First-principles data

the (110) FeZn surface in P4/mmm (7.1 Å film) was studied in r²SCAN, where its E<sub>vac</sub> − E<sub>F</sub> equals 4.37 eV.
the (10-10) La<sub>3</sub>Rh<sub>2</sub>AgIn<sub>3</sub> surface in P-62m (6.5 Å film) was studied in GGA-PBEsol, where its E<sub>vac</sub> − E<sub>F</sub> equals 2.82 eV.
Within r2SCAN+SOC, the (110) surface of WIr in P4/mmm (11.7 Å film) is found to have an E<sub>vac</sub> − E<sub>F</sub> of 4.81 eV.
Within HSE, the (100) surface of Ti2NbC2N in I4mm (9.2 Å film) is found to have an E<sub>vac</sub> − E<sub>F</sub> of 3.53 eV.
Within r²SCAN, the (001) Ta<sub>2</sub>WGe<sub>3</sub>Si<sub>3</sub> surface in C2 (19.8 Å film) is found to have an E<sub>vac</sub> − E<sub>F</sub> of 4.22 eV.
Within r²SCAN, the (110) Ni<sub>3</sub>CuAl<sub>2</sub> surface in P4/mmm (4.1 Å film) is found to have an E<sub>vac</sub> − E<sub>F</sub> of 4.74 eV.
the (001) SrAu<sub>3</sub>Sn<sub>3</sub> surface in Pmmn (9.5 Å film) was studied in HSE, where its E<sub>vac</sub> − E<sub>F</sub> equals 4.37 eV.
Within HSE, the (100) surface of ScB4 in P4/mbm (10.4 Å film) is found to have an E<sub>vac</sub> − E<sub>F</sub> of 4.18 eV.
Within HSE, the (11-20) SrLaZn<sub>2</sub>Si<sub>2</sub> surface in P-3m1 (6.3 Å film) is found to have an E<sub>vac</sub> − E<sub>F</sub> of 3.62 eV.
A 2D form of VSe<sub>5</sub> was studied in TM, where its E<sub>vac</sub> − E<sub>F</sub> equals 4.37 eV.
the (001) Pt<sub>6</sub>Ni<sub>5</sub>P surface in Immm (17.2 Å film) was studied in HSE (remark: doubtful), where its E<sub>vac</sub> − E<sub>F</sub> equals 4.88 eV.
The (100) surface of MgSc2Au2 in P4/mbm (19.1 Å film) was studied in r²SCAN, where its E<sub>vac</sub> − E<sub>F</sub> equals 3.57 eV.
Within AM05, the (10-10) Mg<sub>3</sub>CuAl<sub>3</sub>Ge<sub>2</sub> surface in P-62m (5.8 Å film) (remark: doubtful) is found to have an E<sub>vac</sub> − E<sub>F</sub> of 3.84 eV.
the (100) CaPd<sub>2</sub>GaGe surface in P4/nmm (6.2 Å film) was studied in GGA-PBEsol, where its E<sub>vac</sub> − E<sub>F</sub> equals 3.94 eV.
Within MS-PBEl, the (100) surface of YTiNbIr2 in I-4m2 (8.6 Å film) is found to have an E<sub>vac</sub> − E<sub>F</sub> of 3.91 eV.
Within r²SCAN, the (010) surface of Au2Zn3 in Fdd2 (13.2 Å film) is found to have an E<sub>vac</sub> − E<sub>F</sub> of 4.57 eV.
Within vdW-DF-cx, a 2D form of NbMoSe<sub>3</sub>Te in Pmn2<sub>1</sub> (2 layers) (remark: doubtful) is found to have an E<sub>vac</sub> − E<sub>F</sub> of 5.54 eV.
Within GGA-PBEsol, the (001) MgZr<sub>2</sub>N<sub>3</sub> surface in Pnma (4.8 Å film) is found to have an E<sub>vac</sub> − E<sub>F</sub> of 3.08 eV.
The neutral antimony vacancy (3-fold site) in a sheet of ScBiSb<sub>2</sub>Se<sub>6</sub> (20-atom cell) was studied in HSE (remark: doubtful), where its E<sub>vac</sub> − E<sub>F</sub> equals 6.10 eV.
the (100) HfTi<sub>4</sub>MoN<sub>6</sub> surface in C2/m (9.1 Å film) was studied in SOGGA, where its E<sub>vac</sub> − E<sub>F</sub> equals 3.43 eV.
A 2D form of Hf<sub>2</sub>TaSe<sub>3</sub>Te<sub>3</sub> in Cm (1 layer) was studied in TM, where its E<sub>vac</sub> − E<sub>F</sub> equals 4.70 eV.
the (100) BaAg<sub>2</sub>Al<sub>2</sub> surface in P4/nmm (6.9 Å film) was studied in r2SCAN+SOC, where its E<sub>vac</sub> − E<sub>F</sub> equals 3.16 eV.
The (10-10) surface of silver monofluoride (AgF) in P6<sub>3</sub>/mmc (13.2 Å film) was studied in vdW-DF3-opt1, where its E<sub>vac</sub> − E<sub>F</sub> equals 5.54 eV.
Within r²SCAN, the (110) surface of WFe2Al in P4/mmm (8.1 Å film) is found to have an E<sub>vac</sub> − E<sub>F</sub> of 4.83 eV.